Computed values

## amorphous InGaZnO4 (cooled at 3 K/ps), O atom (bonded to 2 In and 2 Ga; 2.98 Å from the defect) at interstitial H (charge +1; as a hydroxyl; nearest metals Ga at 2.5 Å, Ga at 2.5 Å, In at 2.7 Å, In at 2.7 Å and In at 3.0 Å)
r²SCAN results
remark: not checked against measurements; a learned potential made the glass; without the cell's charged background, about 0.2 eV higher per unit of positive charge; with the core hole its sign may differ
initial-state O 1s core-level binding energy shift relative to the O average in the defect-free film: 0.38 eV
initial-state O 1s core-level shift (CLS) from the same atom's binding energy in the pristine structure: 0.15 eV